Simulation summary

harmonic transition-state theory on rev-vdW-DF2 run on reaction Ni(iPr-dad)* → Ni* + iPr-dad* on Ni/Si-terminated NiSi(111), iPr-dad: 1,4-diisopropyl-1,4-diazabutadiene (remark: this method missed its lab check on barriers; the saddle has no imaginary mode on a rigid slab) finished: log10 of the forward rate constant in s⁻¹ at 200 °C = 2.4
harmonic transition-state theory on optB88-vdW//rev-vdW-DF2 run on SiHCl3* → SiHCl2* + Cl* on CoSi(100) (Co/Si-terminated) with 1.3 nm⁻² of preadsorbed N,N'-diisopropylacetamidinate, 1.56 nm² cell, iPr-amd: N,N'-diisopropylacetamidinate (remark: the same calculation in rev-vdW-DF2 missed its lab check on clean surfaces' barriers; the saddle is mainly another motion than the bond's breaking) finished: log10 of the forward rate constant in s⁻¹ at 200 °C = 11.3, log10 of the forward rate constant in s⁻¹ at 300 °C = 11.5, log10 of the forward rate constant in s⁻¹ at 400 °C = 11.7, log10 kb (s⁻¹ per site, unit coverages) at 300 °C = -1.2
harmonic transition-state theory on optB88-vdW//rev-vdW-DF2 run on reaction HfCp2Cl2* + H* → HfCpCl2* + CpH* on Hf/N-terminated HfN(100) (remark: the same calculation in rev-vdW-DF2 missed its lab check on barriers; a lower minimum lies just before the saddle; only an estimate, as no saddle converged) finished: log10 of the forward rate coefficient in s⁻¹ per surface site at 200 °C, for unit coverages of the reactants = 1.7, log10 of the forward rate coefficient in s⁻¹ per surface site at 300 °C, for unit coverages of the reactants = 3.5, log10 of the forward rate coefficient in s⁻¹ per surface site at 400 °C, for unit coverages of the reactants = 4.7
harmonic transition-state theory on r2SCAN+rVV10//rev-vdW-DF2 run on reaction Rh(acac)(cod)* + O* → Rh(cyclo[CH2CH2CHCHCH2CHCHCH])(acac)* + OH* on Rh(211) precovered with 7.9 O per nm², 1.78 nm² cell, acac: acetylacetonate, cod: 1,5-cyclooctadiene (remark: the same calculation in rev-vdW-DF2 missed its lab check on clean surfaces' barriers; the surface itself rearranges; the layer rearranges into a higher form than its reference, and a lower one may exist; the slab's lower magnetic state isn't used; may be too fast, as any rise to the separated fragments isn't counted) finished: log10 of the forward rate coefficient in s⁻¹ per surface site at 200 °C, for unit coverages of the reactants = -6.3, log10 of the forward rate coefficient in s⁻¹ per surface site at 300 °C, for unit coverages of the reactants = -2.9, log10 of the forward rate coefficient in s⁻¹ per surface site at 400 °C, for unit coverages of the reactants = -0.4
harmonic transition-state theory on optB88-vdW//rev-vdW-DF2 run on reaction Cu(hfac)(cod)* → Cu(CF3C(O)CC(CF3)O)(cod)* + H* on Al-terminated θ-CuAl2(001) precovered with 3.8 CH3 per nm², 1.83 nm² cell, cod: 1,5-cyclooctadiene, hfac: hexafluoroacetylacetonate (remark: the same calculation in rev-vdW-DF2 missed its lab check on clean surfaces' barriers; the surface itself rearranges; a bond is so stretched that an adsorbate may be little more than its pieces; an adsorbed state may be short-lived; it may split as it lands; the search may have missed a lower arrangement of the layer; may be too fast, as any rise to the separated fragments isn't counted) finished: log10 of the forward rate constant in s⁻¹ at 200 °C = -12.3, log10 of the forward rate constant in s⁻¹ at 300 °C = -7.7, log10 of the forward rate constant in s⁻¹ at 400 °C = -4.5
harmonic transition-state theory on optB88-vdW//rev-vdW-DF2 run on reaction Ir(C2H4)2(acac)* + O* → Ir(CH3C(O)CHC(CH2)O)(C2H4)2* + OH* on Ir(100), acac: acetylacetonate (remark: the same calculation in rev-vdW-DF2 missed its lab check on barriers) finished: log10 of the forward rate coefficient in s⁻¹ per surface site at 200 °C, for unit coverages of the reactants = 5.4, log10 of the forward rate coefficient in s⁻¹ per surface site at 300 °C, for unit coverages of the reactants = 6.5, log10 of the forward rate coefficient in s⁻¹ per surface site at 400 °C, for unit coverages of the reactants = 7.2
harmonic transition-state theory on rev-vdW-DF2 run on reaction Ir(cyclo[CCHCHCHCH])(CO)2* → Ir(CO)2* + cyclo[CCHCHCHCH]* on Si-terminated IrSi(011) (axes b < a < c) (remark: this method missed its lab check on barriers; an adsorbate's ring lies on the surface, and has nearly left its metal) finished: log10 of the forward rate constant in s⁻¹ at 200 °C = 5.3, log10 of the forward rate constant in s⁻¹ at 300 °C = 6.8, log10 of the forward rate constant in s⁻¹ at 400 °C = 7.9
harmonic transition-state theory on rev-vdW-DF2 run on the reaction Ru(Me-amd)2(CO)2* → Ru(CH3NC(CH3)NCH2)(Me-amd)(CO)2* + H* on Ru(0001) precovered with 5.7 CO per nm², 1.59 nm² cell, Me-amd: N,N'-dimethylacetamidinate (remark: this method missed its lab check on clean surfaces' barriers; may be too fast, as any rise to the separated fragments isn't counted) finished: log10 of the forward rate constant in s⁻¹ at 200 °C = 8.6, log10 of the forward rate constant in s⁻¹ at 300 °C = 9.4, log10 of the forward rate constant in s⁻¹ at 400 °C = 10.0, log10 of the reactive sticking coefficient at 300 °C, neglecting site blocking by the layer = 0.0
harmonic transition-state theory on rev-vdW-DF2 run on the reaction (Cp)* → cyclo[CCHCHCHCH]* + H* on Si-terminated HfSi(210) (axes b < c < a) (remark: this method missed its lab check on barriers) finished: log10 of the forward rate constant in s⁻¹ at 200 °C = -0.3, log10 of the forward rate constant in s⁻¹ at 300 °C = 1.9, log10 of the forward rate constant in s⁻¹ at 400 °C = 3.5, log10 kb (s⁻¹ per site, unit coverages) at 300 °C = 1.7
harmonic transition-state theory on optB88-vdW//rev-vdW-DF2 run on reaction Ni(cyclo[C(CHCH3)CHCHCHCH])(EtCp)* → Ni(EtCp)* + cyclo[C(CHCH3)CHCHCHCH]* on Al/Ni-terminated NiAl(110) (remark: the same calculation in rev-vdW-DF2 missed its lab check on barriers; an adsorbate's ring lies on the surface, and has nearly left its metal; no saddle, as the path falls straight to the products) finished: log10 of the forward rate constant in s⁻¹ at 200 °C = 11.6, log10 of the forward rate constant in s⁻¹ at 300 °C = 11.9, log10 of the forward rate constant in s⁻¹ at 400 °C = 12.1
harmonic transition-state theory on rev-vdW-DF2 run on SiCl2(CH3)2* fragmentation step giving SiCl2CH3* + CH3* on an Cu(111) slab (remark: this method missed its lab check on barriers) finished: log10 of the forward rate constant in s⁻¹ at 200 °C = -13.0, log10 of the forward rate constant in s⁻¹ at 300 °C = -8.4, log10 of the forward rate constant in s⁻¹ at 400 °C = -5.2, log10 kb (s⁻¹ per site, unit coverages) at 300 °C = -4.3, log10 γ at 300 °C, γ = reaction probability per gas-surface collision = -21.1
harmonic transition-state theory on RPBE//rev-vdW-DF2 run on reaction cyclo[CH(SiCl3)CHCHCHCH]* → (Cp)* + SiCl3* on Si-terminated Mo5Si3(110) finished: log10 of the forward rate constant in s⁻¹ at 200 °C = -9.9, log10 of the forward rate constant in s⁻¹ at 300 °C = -5.7, log10 of the forward rate constant in s⁻¹ at 400 °C = -2.8, log10 kb (s⁻¹ per site, unit coverages) at 300 °C = -4.3, log10 γ at 300 °C, γ = reaction probability per gas-surface collision = -23.1
harmonic transition-state theory on RPBE//rev-vdW-DF2 run on hydrogen transfer to the surface (Si2H6* → SiH3SiH2* + H*) on Si-terminated NiSi2(111) with an initial Si adatom density of 15.6 nm⁻², A = 1.15 nm² (remark: the reactant is unbound in this method, so this means little) finished: log10 of the forward rate constant in s⁻¹ at 200 °C = 4.2, log10 of the forward rate constant in s⁻¹ at 300 °C = 5.6, log10 of the forward rate constant in s⁻¹ at 400 °C = 6.6
harmonic transition-state theory on rev-vdW-DF2 run on the reaction Ta(CH3)3Cl2* → Ta(CH3)3Cl* + Cl* on Al-terminated Al3Ta(110) precovered with 7.2 Cl per nm², 1.4 nm² cell (remark: this method missed its lab check on clean surfaces' barriers; the surface itself rearranges; the layer rearranges into a lower form than its reference; the layer has a lower arrangement that the search missed; the barrier may be far too high, as the path may not begin at the reactant's lowest pose; counts from the reactant's rearranged layer; may include a further rebuilding of the surface; only an estimate, as no saddle converged; may be too fast, as any rise to the separated fragments isn't counted) finished: log10 of the forward rate constant in s⁻¹ at 200 °C = -4.2, log10 of the forward rate constant in s⁻¹ at 300 °C = -1.0, log10 of the forward rate constant in s⁻¹ at 400 °C = 1.2
harmonic transition-state theory on r2SCAN+rVV10//rev-vdW-DF2 run on the reaction Al(CH3CH(CH2)CH3)2(Me-amd)* → Al(CH3CH(CH2)CH3)(Me-amd)* + CH3CH(CH2)CH3* on Al/Ru-terminated RuAl(110), Me-amd: N,N'-dimethylacetamidinate (remark: the same calculation in rev-vdW-DF2 missed its lab check on barriers; the slab's lower magnetic state isn't used) finished: log10 of the forward rate constant in s⁻¹ at 200 °C = 6.6, log10 of the forward rate constant in s⁻¹ at 300 °C = 7.6, log10 of the forward rate constant in s⁻¹ at 400 °C = 8.3, log10 kb (s⁻¹ per site, unit coverages) at 300 °C = 1.4, log10 γ at 300 °C, γ = reaction probability per gas-surface collision = 0.0
harmonic transition-state theory on optB88-vdW//rev-vdW-DF2 run on the reaction Ti(C6H6)2* → Ti(C6H6)* + C6H6* on Si/Ti-terminated C54-TiSi2(131) (axes a < b < c) (remark: the same calculation in rev-vdW-DF2 missed its lab check on barriers; the saddle is mainly another motion than the bond's breaking) finished: log10 of the forward rate constant in s⁻¹ at 200 °C = 6.3, log10 of the forward rate constant in s⁻¹ at 300 °C = 7.2, log10 of the forward rate constant in s⁻¹ at 400 °C = 7.9, log10 kb (s⁻¹ per site, unit coverages) at 300 °C = -8.5, log10 γ at 300 °C, γ = reaction probability per gas-surface collision = 0.0
harmonic transition-state theory on RPBE//rev-vdW-DF2 run on the reaction CHC* → C2* + H* on Sc/Si-terminated ScSi(010) (axes c < a < b) finished: log10 of the forward rate constant in s⁻¹ at 200 °C = 3.6, log10 of the forward rate constant in s⁻¹ at 300 °C = 5.2, log10 of the forward rate constant in s⁻¹ at 400 °C = 6.3, log10 kb (s⁻¹ per site, unit coverages) at 300 °C = 3.7
harmonic transition-state theory on RPBE//rev-vdW-DF2 run on the reaction SiI3N(C(CH3)(NCH(CH3)2))(CH(CH3)2)* → SiI2N(C(CH3)(NCH(CH3)2))(CH(CH3)2)* + I* on Co/Si-terminated CoSi2(110) (remark: a lower, chelated state may have been missed; further bonds break past the saddle; the reactant is unbound in this method, so this means little) finished: log10 of the forward rate constant in s⁻¹ at 200 °C = 10.1, log10 of the forward rate constant in s⁻¹ at 300 °C = 10.6, log10 of the forward rate constant in s⁻¹ at 400 °C = 11.1
harmonic transition-state theory on optB88-vdW//rev-vdW-DF2 run on SiHCl3(ads) → SiHCl2(ads) + Cl(ads) on Si-terminated tetragonal MoSi2(112), N(CH3)2-precovered at 4.0 nm⁻², A = 1.24 nm² (remark: the same calculation in rev-vdW-DF2 missed its lab check on clean surfaces' barriers; the barrier may be too low, as DFT didn't follow the whole path) finished: log10 of the forward rate constant in s⁻¹ at 200 °C = 2.9, log10 of the forward rate constant in s⁻¹ at 300 °C = 4.7, log10 of the forward rate constant in s⁻¹ at 400 °C = 6.0, log10 kb (s⁻¹ per site, unit coverages) at 300 °C = 1.8, log10 of the reactive sticking coefficient at 300 °C, neglecting site blocking by the layer = -7.7
harmonic transition-state theory on rev-vdW-DF2 run on reaction cyclo[CH(Si)CHCHCHCH]* → (Cp)* + Si* on Si/Ti-terminated Ti5Si3(0001) (remark: this method missed its lab check on barriers; the program warned about an electronic state) finished: log10 of the forward rate constant in s⁻¹ at 200 °C = 12.6, log10 of the forward rate constant in s⁻¹ at 300 °C = 12.7, log10 of the forward rate constant in s⁻¹ at 400 °C = 12.8, log10 kb (s⁻¹ per site, unit coverages) at 300 °C = 2.7
harmonic transition-state theory on r2SCAN+rVV10//rev-vdW-DF2 run on reaction MoH2Cp2* → MoH2(cyclo[CCHCHCHCH])(Cp)* + H* on Mo(110) precovered with 11.4 H per nm², A = 1.75 nm² (remark: the same calculation in rev-vdW-DF2 missed its lab check on clean surfaces' barriers; an adsorbate's ring lies on the surface, and has nearly left its metal; an adsorbed state may be short-lived; the barrier may be far too high, as the path may not begin at the reactant's lowest pose; may be too fast, as any rise to the separated fragments isn't counted) finished: log10 of the forward rate constant in s⁻¹ at 200 °C = 2.0, log10 of the forward rate constant in s⁻¹ at 300 °C = 4.0, log10 of the forward rate constant in s⁻¹ at 400 °C = 5.4
harmonic transition-state theory on RPBE//rev-vdW-DF2 run on splitting of chemisorbed AlHF2 into adsorbed AlHF and a fluorine adatom on Al-terminated Ni2Al3(10-11) finished: log10 of the forward rate constant in s⁻¹ at 200 °C = 8.2, log10 of the forward rate constant in s⁻¹ at 300 °C = 9.1, log10 of the forward rate constant in s⁻¹ at 400 °C = 9.8, log10 kb (s⁻¹ per site, unit coverages) at 300 °C = 8.5, log10 γ at 300 °C, γ = reaction probability per gas-surface collision = 0.0
harmonic transition-state theory on optB88-vdW//rev-vdW-DF2 run on H2(ads) → 2 H(ads) on Si-terminated tetragonal WSi2(112), Cl precoverage 9.6 nm⁻², A = 1.24 nm² (remark: the same calculation in rev-vdW-DF2 missed its lab check on clean surfaces' barriers; a stray imaginary mode, so a lower structure may lie near; the surface itself rearranges; the layer rearranges into a lower form than its reference; the barrier may be far too high, as the path may not begin at the reactant's lowest pose; the saddle has no imaginary mode on a rigid slab; counts from the reactant's rearranged layer; the search may have missed a lower arrangement of the layer; may include a further rebuilding of the surface; DFT didn't follow the whole path) finished: log10 of the forward rate constant in s⁻¹ at 200 °C = 2.0, log10 of the forward rate constant in s⁻¹ at 300 °C = 3.3, log10 of the forward rate constant in s⁻¹ at 400 °C = 4.2
harmonic transition-state theory on RPBE//rev-vdW-DF2 run on the reaction SiH4* → SiH3* + H* on Ru/Si-terminated CsCl-type RuSi(110) precovered with 6.2 CO per nm², 0.97 nm² cell (remark: it may split as it lands) finished: log10 of the forward rate constant in s⁻¹ at 200 °C = 6.4, log10 of the forward rate constant in s⁻¹ at 300 °C = 7.6, log10 of the forward rate constant in s⁻¹ at 400 °C = 8.4